[r2SCAN+rVV10] amorphous Al₂O₃ surface bearing 7.2 OH groups per nm², MoO2Cl2 adsorbed on a full inhibitor layer of CF3C2H4SH (bound by CF3C2H4SH + OH* → C3H4SF3* + H2O; 2.7 per nm²), less one molecule per cell,, A = 1.11 nm² per cell (remark: not checked against measurements; one patch of a glass that a learned potential made; the slab has a lower form): molecular adsorption energy (negative if bound) = -1.38 eV
[ωB97M-V/C-PCM//B3LYP-D4] the aqueous cleavage of the Si-N bond of Si(OSiH3)2(NH2)-NHSiH3 (a cluster model of silicon oxynitride) by HF2⁻, 3 further explicit waters, etchant at 1 mol/L, associative path (remark: this method missed its lab check): Gibbs energy of the third intermediate relative to the separated reactants (adduct, 25 °C) = 14.0 kJ/mol, Gibbs energy of the fourth transition state relative to the separated reactants (H transfer, 25 °C) = 22.8 kJ/mol, Gibbs energy of the fourth intermediate relative to the separated reactants (adduct, 25 °C) = 21.7 kJ/mol, Gibbs energy of the fifth transition state relative to the separated reactants (Si-N breaks, 25 °C) = 22.7 kJ/mol, Gibbs energy of the product complex relative to the separated reactants (25 °C) = -45.3 kJ/mol
[r2SCAN+rVV10] wurtzite AlN with Y on 4.17% of the cation sites, stress-free, one quasi-random Al46Y2N48 cell: mean Born effective charge of Al (perpendicular to c) = 2.54 e, mean Born effective charge of Al (along c) = 2.69 e, mean Born effective charge of Y (perpendicular to c) = 3.21 e, mean Born effective charge of Y (along c) = 3.34 e, mean Born effective charge of N (perpendicular to c) = -2.57 e, mean Born effective charge of N (along c) = -2.72 e
[ωB97M-V//ωB97X-D3(BJ)] gaseous IrO2H2, name: dihydridodioxoiridium (remark: a ground state's spin is unsure): Ir 5d share of the extra electron's orbital in the relaxed anion = 46 %, O 2p share of the extra electron's orbital in the relaxed anion = 41 %, H 1s share of the extra electron's orbital in the relaxed anion = 9 %, root-mean-square radius of the extra electron's orbital in the relaxed anion = 1.6 Å